{"formula": "amorphous InGaZnO4 (cooled at 270 K/ps)", "case": "O atom (bonded to 2 In, 1 Ga and 1 Zn; to 1 In, 1 Ga and 1 Zn without the defect; 3.55 Å from the defect) at an O vacancy holding one H (charge +1; as H on metal; the missing O was bonded to 2 In and 2 Zn; nearest metals In at 1.9 Å, In at 2.4 Å, Zn at 2.8 Å, Zn at 2.8 Å and Zn at 3.0 Å)", "xc": "r2SCAN", "remark": "such values missed their lab check; a learned potential made the glass", "¹⁷O NMR quadrupolar coupling parameter C_Q [MHz]": 2.03, "EFG asymmetry parameter η": 0.64}